First-principles data

r2SCAN+rVV10 gives the band of the Si-O stretch of OH bonded to Si (mixed with the bend of OH bonded to Si; motion of the slab's own bonds; 5 modes per cell) at the reacting site before the step O-H* + BCl3 → O-BCl2* + HCl on (101) surface of α-cristobalite SiO2 with 4.9 Q³ silanols/nm² (1.6 nm² cell) (remark: such values missed their lab check in r2SCAN+rVV10) an intensity-weighted mean harmonic frequency of 915 cm⁻¹ and a harmonic frequency with H replaced by D of 873 cm⁻¹.